Calculated properties

| Compound | Symmetry | System | Method | Remark | Result |
|---|---|---|---|---|---|
| 3C-SiC | - | Ge_C, charge +2, 2 unpaired electrons, no free-carrier scattering | r²SCAN + T-matrix and Boltzmann transport | this method missed its lab check on dopants that give free carriers; the defect's scattering is probably a little low; leaves out scattering by the defect's spin or reorientation; may not be converged in the phonon mesh; rough, as its electronic state depends on the k-points | lattice thermal conductivity at 300 K (1e17 defects/cm³) 501 W/(m K); lattice thermal conductivity at 300 K (1e18 defects/cm³) 471 W/(m K); lattice thermal conductivity at 300 K (1e19 defects/cm³) 362 W/(m K); lattice thermal conductivity at 300 K (1e20 defects/cm³) 192 W/(m K) |
| aqueous cleavage of the Si-H bond of Si(SiH3)(PH2)(OH)-H (a cluster model of silicon with phosphorus) by HF2⁻ | - | 3 further explicit waters, etchant at 1 mol/L, associative path | B3LYP-D4/C-PCM | this method missed its lab check | Gibbs energy rise at 25 °C (between the two points that set ωB97M-V's barrier) 70.8 kJ/mol |
| NH2- and NH-covered beta-phase Si3N4(10-10) (4.5 and 4.5 per nm², respectively) | - | Cl atom (no bond to the surface; accepting 3 H bonds from N) of reacted HCl (split into Cl (with no bond to the surface) and H (on N)), coverage 0.76 per nm² | PBEsol ΔSCF on r²SCAN+rVV10 geometries | not checked against measurements; other products may be lower | core-level Cl 2p3/2 binding-energy shift (relative to Cl bonded to H in gaseous HCl) -5.89 eV |
| O2* -> 2 O* on Si-terminated Mo3Si(110) | - | - | rev-vdW-DF2 | this method missed its lab check; it probably has a faster way to split | activation barrier from the adsorbed reactant 0.02 eV; energy of the transition state relative to the gas-phase reactant -2.48 eV |
| SiHF2/NiSi(111) with mixed Ni/Si termination | - | - | rev-vdW-DF2 | - | shortest bond from adsorbate Si to surface Si 2.35 Å; F-Si bond length within the adsorbate 1.61 Å; Si-H bond length within the adsorbate 1.49 Å |
| (0001) face of ruthenium with 25% of its hcp hollows filled by oxygen in a 2×2 superstructure | - | Cl atom (bonded to 3 Ru of the surface) of the adsorbed product of the step HfCl4 → HfCl3* + Cl*, coverage 0.99 per nm² | PBEsol ΔSCF on r²SCAN+rVV10 geometries | its lab check passed, but had no case like this; the product may have lower forms | core-level Cl 2p3/2 binding energy (from the Fermi level, calibrated to one measured line) 198.64 eV |
| Pt3Si | C2/m | - | rev-vdW-DF2 | not checked against measurements | harmonic free energy of formation at 200 °C -0.499 eV/atom; harmonic free energy of formation at 300 °C -0.500 eV/atom; harmonic free energy of formation at 400 °C -0.501 eV/atom |
| the gas-phase dissociation GeF2I2⁺ → GeFI2⁺ + F | - | - | ωB97M-V//ωB97X-D3(BJ) | not checked against measurements | dissociation energy at 0 K 2.95 eV |
| interstitial N2 in a-InGaZnO with In:Ga:Zn = 1:1:4 | - | at a site beside a void where it rests at charge 0 as an N2 molecule, with N bonded to Zn at 2.44 Å, and N bonded to no metal, Fermi level at the conduction band minimum, against N2 gas | HSE06 (relaxed in HSE06) | a learned potential made the glass; not checked against measurements; without dispersion; one site in one model | formation energy (charge 0) 1.73 eV |
| gas-phase DI process e⁻ + NiF(OH) → 2e⁻ + NiF⁺ + OH | - | - | ωB97M-V//ωB97X-D3(BJ) | not checked against measurements | thermochemical threshold energy at 0 K 13.27 eV |
| Al(N(CH3)2)3* + TaI5* → Al(N(CH3)2)3I* + TaI4* on the Al-terminated Al3Ta(110) surface | - | - | rev-vdW-DF2 | this method puts whole depositions too far uphill | reaction energy (each species adsorbed separately) -0.77 eV |
| SiO2(101) (α-cristobalite, 4.9 single silanols/nm²) | - | band of the antisymmetric deformation of CH3 bonded to O (mixed with the antisymmetric deformation of CH3 bonded to C; 2 modes per cell) at the reacting site after the step O-H* + Hf(MeCp)2Me(OMe) → O-Hf(MeCp)2(OMe)* + CH4, 1.6 nm² cell | DFT (PBEsol) | not checked against measurements; the product may have lower forms; rough, from few k-points | infrared intensity (per cell, summed over both in-plane directions) 5.0 km/mol |
| Pt(CH3C(O)CHC(CH2)O) adsorbed on Si-terminated PtSi(011) (axes b < a < c) | - | - | r²SCAN+rVV10//rev-vdW-DF2 | the same calculation in rev-vdW-DF2 missed its lab check | formation energy (against Pt(s), CH4(g), H2O(g) and H2(g)) 4.35 eV |
| amorphous InGaZnO4 of low density (4.75 g/cm³) | - | 11 non-hydroxyl O atoms (those within 4 Å of the defect) at interstitial H (charge -1; as a hydroxyl; nearest metals Ga at 2.3 Å, Zn at 2.5 Å, Ga at 2.7 Å, Ga at 2.8 Å and Zn at 3.0 Å) | r2SCAN meta-GGA | not checked against measurements; a learned potential made the glass; it may ionize in a larger cell; metals trap two of the electrons, and in HSE06 such forms are almost never as stable as charge +1; includes a lasting rearrangement of the glass; without the cell's charged background, about 0.2 eV higher per unit of positive charge | mean initial-state O 1s binding-energy shift (relative to the same atoms without the defect) -0.18 eV |
| Li2RhGa | F-43m, no. 216 | - | r2SCAN meta-GGA | not checked against measurements | ballistic conductance per area (across the (001) plane) 0.810 ×10¹⁵ S/m²; ballistic conductance per area (across the (110) plane) 0.766 ×10¹⁵ S/m²; ballistic conductance per area (across the (111) plane) 0.767 ×10¹⁵ S/m²; ballistic conductance per area (mean over all planes) 0.785 ×10¹⁵ S/m² |
| isolated neutral He–Sb diatomic system | - | lowest electronic state found, relative to the separate atoms | scalar-relativistic PBE0 | not checked against measurements | interaction energy (1.4 Å apart) 5.027 eV; interaction energy (1.5 Å apart) 3.747 eV; interaction energy (1.6 Å apart) 2.935 eV; interaction energy (1.8 Å apart) 2.085 eV; interaction energy (2 Å apart) 1.380 eV; interaction energy (2.2 Å apart) 0.789 eV |
| clean (100) surface of TiN | - | reaction MoO2Cl2 → MoO2Cl* + Cl* at a full inhibitor layer of hexamethyldisilazane (bound by SiMe3(NHSiMe3) → Si2C6H18N* + ½ H2; 1.7 per nm²), less one molecule per cell,, 1.78 nm² cell | r²SCAN+rVV10 | not checked against measurements; its electronic state is in doubt | transition-state energy (relative to the separated reactants) -4.22 eV; activation barrier (from the adsorbed state) 0.80 eV; shift of the transition-state energy by the inhibitor (inhibited less uninhibited surface, each at its best site) -0.27 eV; reaction energy (from the separated reactants to the adsorbed products) -4.56 eV |
| aqueous [AgCl3]²⁻ | - | trigonal planar, singlet | ωB97M-V/SMD//B3LYP-D4 with no outer waters | - | HOMO energy -8.457 eV; LUMO energy (may be a diffuse state) 0.759 eV; continuum solvation energy -715.9 kJ/mol; dipole moment (about the center of mass) 0.04 D |
| the aqueous cleavage of the Si-Si bond of SiH-Si across the dimer of a nine-atom cage cut from Si(100) and capped with H (a cluster model of silicon) by F⁻ | - | 3 further explicit waters, etchant at 1 mol/L, associative path | ωB97M-V/SMD//B3LYP-D4 | this method missed its lab check | Gibbs energy barrier at 25 °C (largest rise from the reactants or any minimum reached first) 82.7 kJ/mol; log10 of the Eyring rate per bond in s⁻¹ (25 °C, 1 mol/L of etchant) -1.7; log10 of the second-order Eyring rate constant per bond in L mol⁻¹ s⁻¹ (25 °C, dilute limit) -1.7 |
| gas-phase reaction SiF3(iPr-amd) → SiF3 + iPr-amd | - | iPr-amd: N,N'-diisopropylacetamidinato | a collision-limit estimate on ωB97M-V//PBE0-D3(BJ) | not checked against measurements | log10 of an upper bound on the high-pressure rate constant in s⁻¹ (200 °C) -31.7; log10 of an upper bound on the high-pressure rate constant in s⁻¹ (300 °C) -22.6; log10 of an upper bound on the high-pressure rate constant in s⁻¹ (400 °C) -16.2 |
| the reaction C2H5* → CH3CH* + H* on Si-terminated C54-TiSi2(111) | - | - | harmonic transition-state theory on optB88-vdW//rev-vdW-DF2 | the same calculation in rev-vdW-DF2 missed its lab check on barriers | log10 of the forward rate constant in s⁻¹ (200 °C) 4.4; log10 of the forward rate constant in s⁻¹ (300 °C) 5.8; log10 of the forward rate constant in s⁻¹ (400 °C) 6.9; log10 of the backward rate constant in s⁻¹ (300 °C, per site at unit coverages) 8.8 |
| a-HfO2 (6.7 OH/nm²) | - | methanesulfonic acid adsorbed, 1.19 nm² cell | transition-state theory on optB88-vdW//r²SCAN+rVV10 | not checked against measurements; one patch of a glass that a learned potential made | Arrhenius activation energy of molecular desorption (250 °C) 1.14 eV; log10 of the rate constant of molecular desorption in s⁻¹ (150 °C) 4.2; log10 of the rate constant of molecular desorption in s⁻¹ (250 °C) 6.8; log10 of the rate constant of molecular desorption in s⁻¹ (350 °C) 8.6; log10 of the rate constant of molecular desorption in s⁻¹ (450 °C) 9.8 |
| substrate-free Hf0.5Zr0.5O2 film 5 cation layers thick, cut parallel to the (111) plane of the monoclinic P21/c crystal | - | Hf and Zr in alternate planes, with 2 × (O replaced by 2 F) on each face per 49 Å² cell | r²SCAN+rVV10 | not checked against measurements | surface stress along the cell's 7.29 Å edge (positive if tensile) 2.06 N/m; surface stress perpendicular to the cell's 7.29 Å edge (positive if tensile) 1.50 N/m; magnitude of the shear surface stress along the cell's 7.29 Å edge 0.07 N/m |
| clean (0001) face of Al2O3 in the alpha phase | - | C atom (in C4H10Ga; bonded to 2 H, C and Ga) of reacted GaEt3 (split into C4H10Ga (on Al and O) and C2H5 (on Al)), coverage 0.73 per nm² | r²SCAN ΔSCF on r²SCAN+rVV10 geometries | its lab check passed, but had no case like this; other products may be lower | core-level C 1s binding energy (from the vacuum level of the adsorbate-free surface, calibrated to one measured line) 289.75 eV |
| the gas-phase ion-pair formation e⁻ + InHMe2 → InHMe⁺ + CH3⁻ + e⁻ | - | - | r²SCAN-D4//ωB97X-D3(BJ) | not checked against measurements | thermochemical threshold energy at 0 K 8.89 eV |
| H_i near the SiO2/Si0.75Ge0.25(110) interface, Si0.75Ge0.25 coherently strained to Si | - | 0.6 Å into the Si0.75Ge0.25 from interface 2, bonded to 1 O at charge +1, bonded to 1 Si at charge -1 | r2SCAN meta-GGA | one site in one model; a metastable level in HSE06; the same calculation in HSE06 missed its lab check | transition level above valence band of Si0.75Ge0.25 (0/-1) 0.07 eV |
| an O vacancy with added N near the interface of amorphous Al2O3 on amorphous InGa3Zn2O8 | - | 0.7 Å into the amorphous Al2O3 from interface 1 | HISS | one site in one model; shallow levels aren't counted; includes a wider rearrangement of the stack; a charge that is stable in HSE06 wasn't tried in r2SCAN; its depth differs with its charge | stable charge with the Fermi level at the VBM of amorphous InGa3Zn2O8 3 e; stable charge with the Fermi level at the CBM of amorphous InGa3Zn2O8 -1 e |
| the transition state of the gas-phase ligand exchange MoCl5 + Zn(C2H5)2 → Mo(C2H5)Cl4 + Zn(C2H5)Cl | - | doublet path | ωB97X-D3(BJ) | - | magnitude of the imaginary frequency 69 cm-1; total Hirshfeld charge on the first reactant's atoms 0.12 e; net spin population on the first reactant's atoms 0.99 |
| a-Ta2O5 (4.7 OH/nm²) | - | reaction O-H* + HfCl4 → O-HfCl3* + HCl at a full inhibitor layer of acetic acid (bound by AcOH + OH* → C2H3O2* + H2O; 3.9 per nm²), less one molecule per cell,, 1.27 nm² cell, gas at 10 Pa | transition-state theory on rev-vdW-DF2//r²SCAN+rVV10 | not checked against measurements; one patch of a glass that a learned potential made; other bonds change too; the slab has a lower form; with estimated vibrations | log10 of the net rate per site in s⁻¹, ignoring competing reactions (150 °C) 4.2; log10 of the net rate per site in s⁻¹, ignoring competing reactions (250 °C) 4.1; log10 of the net rate per site in s⁻¹, ignoring competing reactions (350 °C) 4.1 |
| single K atom on Te-deficient freestanding monolayer 1H-MoTe2, one Te atom removed from the top surface | - | - | rev-vdW-DF2 on r²SCAN+rVV10 geometries | not checked against measurements | barrier to pass through the sheet from where it lands (from above) 5.45 eV; barrier to pass through the sheet from where it lands (from below) 4.87 eV |
| gas-phase reaction Zn(tBu)2 → ZnH(tBu) + Me2C=CH2 | - | - | r²SCAN-D4//PBE0-D3(BJ) | not checked against measurements | activation enthalpy at 298 K (one step) 169.9 kJ/mol |
| Si(100)-(2×1) with one NH2 and one H coadsorbed on each dimer in a non-alternating arrangement along the row | - | surface N atom (bonded to 2 H and Si, and to Al of the adsorbate; donating an H bond to N; 0.1 Å below the adsorbate-free surface's top heavy atom) beside intact adsorbed AlCl3, coverage 0.85 per nm² | r²SCAN ΔSCF on r²SCAN+rVV10 geometries | its lab check passed, but had no case like this | core-level N 1s binding energy (from the vacuum level of the adsorbate-free surface, calibrated to one measured line) 403.76 eV |